r2SCAN+rVV10 run on slab model of the orthorhombic Pca21 Hf0.5Zr0.5O2 (100) surface (free-standing, 3 cation layers), bulk P_s along c, interleaved Hf and Zr atomic layers, nothing adsorbed, faces named from the direction of P_s as cut (remark: not checked against measurements; the film left that phase as it relaxed, and what it became depends on the search) finished: average bond length of 2-fold coordinated O at the negative polar surface = 2.01 Å, mean Bader charge on O atoms coordinated to 2 cations on the negatively poled surface = -1.27 e, average bond length of 3-fold coordinated O at the negative polar surface = 2.08 Å, mean Bader charge on O atoms coordinated to 3 cations on the negatively poled surface = -1.31 e, average bond length of 4-fold coordinated O at the negative polar surface = 2.24 Å, mean Bader charge on O atoms coordinated to 4 cations on the negatively poled surface = -1.34 e
r2SCAN+rVV10 run on a free-standing (112) film of 8 cation layers cut from tetragonal (P42/nmc) HfO2, indexed on a 3.6 × 3.6 × 5.2 Å cell, at +3% biaxial strain, bare (remark: not checked against measurements; the film left that phase as it relaxed, and what it became depends on the search) finished: average bond length of 2-fold coordinated surface O = 1.98 Å, ⟨q_Bader⟩ of surface O_2c = -1.27 e
r2SCAN+rVV10 run on slab model of the tetragonal ZrO2 (110) surface (P42/nmc, free-standing, 7 cation layers), Miller indices referred to a 3.6 × 3.6 × 5.2 Å cell, clean surface (remark: not checked against measurements; it may have no barrier to the lower form; only metastable) finished: average bond length of 2-fold coordinated surface O = 2.05 Å, ⟨q_Bader⟩ of surface O_2c = -1.27 e, average bond length of 4-fold coordinated surface O = 2.26 Å, ⟨q_Bader⟩ of surface O_4c = -1.35 e